Simulation summary

Compound  Space group  Case  Theory  Result
tetragonal HfTiSi  P4/nmm  +0.8% [110] uniaxial strain  HISS  average volume per atom 17.1 Å³/atom
SrPt2B2N  I4/mmm  at 5 GPa  HSE06  lowest q = 0 optical phonon frequency ν_opt (minus sign if imaginary) 97.62 cm⁻¹